Simulation summary

[TM] Y4Te3SeS3 (No. 5) (remark: doubtful: the cell and its end members may not have kept one structure): energy of mixing from Y4Te3S4 and Y4Te3Se4 in the C2/m structure = 3.391 meV/atom